Calculated properties

r²SCAN gives Pb substituting for Li (4-fold site) in Li8IrO6 (R-3) (12.5% Pb) an average distance from the dopant site to its 4 nearest neighbors of 2.375 Å and a change in average atomic volume of 25.33 %.
r²SCAN predicts that a germanium-for-arsenic substitution (site 5 of 6) in Ga4In3PAs6 (Cm) (Ge doping level: 5.56%) (remark: doubtful: the k-mesh, or the interpolation on it, may be too coarse) has an average distance from the dopant site to its 4 nearest neighbors of 2.528 Å.
r²SCAN predicts that an indium-for-cadmium substitution in ZnCdMg2Te4 (I-42m) (sublattice concentration 1/4) (remark: doubtful: the k-mesh, or the interpolation on it, may be too coarse) has an average distance from the dopant site to its 4 nearest neighbors of 2.976 Å.
r²SCAN gives a chromium-for-iron substitution in FeK2GeTe4 (I-42m) (sublattice concentration 1/4) (remark: doubtful: the run may have ended in a false, metastable or unconverged electronic or spin state) an average distance from the dopant site to its 4 nearest neighbors of 2.752 Å.